Calculated properties

r²SCAN gives neutral interstitial calcium in Ca6Ag16N (space group No. 229) (46-atom simulation cell) (remark: doubtful: the result may have an error that comes from the set-up or the analysis) a maximum change in position of a host atom of 2.289 angstrom.
r2SCAN+SOC gives Ta4NbW (space group P4/mmm) an atomic volume of 18 Å³/atom.